orthorhombic W<sub>4</sub>V<sub>4</sub>Ti<sub>3</sub>ScB<sub>8</sub>C<sub>4</sub> (No. 38), partner: MgO(001) by r2SCAN → W<sub>ad</sub> on MgO(001) (r2SCAN) 2.43 J/m²